First-principles data

When Pb₃Si in P4̄m2, tetragonal (in the Sn₃Si lattice) is calculated with DFT (r2SCAN), the calculated energy band gap is 0.00 eV.
We ran HSE06@PBE on a sheet of Ga2SeS and found that its calculated energy band gap is 2.84 eV.